Calculated properties

- WAlO$_4$ in Cmmm, no. 65, substitutional Mo impurity at the W site (Mo$_\text{W}$), site fraction 1/4: N12 (remark: doubtful: the cell's symmetry or starting geometry may have kept it from a lower structure) density of states within about 0.4 eV of the Fermi energy 0.221 states/eV per atom
- Pt$_{12}$SnPb$_3$ in Im-3m, no. 229: PET-OMAD-S (machine-learned potential) S-wave velocity of the polycrystalline material 1.586 km/s, Debye temperature from elastic constants 208.8 K